{"formula": "gaseous Pd(CO)⁺", "case": "doublet, cation of: carbonylpalladium", "xc": "ωB97X-D3(BJ)", "Pd–C separation [Å]": 1.999}